Within r²SCAN, oxygen vacancy (V_O) close to the interface between amorphous La$_2$O$_3$ and amorphous SiO$_2$ (layer: amorphous SiO$_2$, distance from interface 2: 1.5 Å, bonded atoms: 1 La + 2 Si) (remark: one site in one model; shallow levels aren't counted; includes a wider rearrangement of the stack) is found to have a most stable defect charge state with the Fermi energy at the amorphous La$_2$O$_3$ valence-band edge of 2 e and a stable charge state with the Fermi level at the conduction band minimum of a-La$_2$O$_3$ of 0.00 e.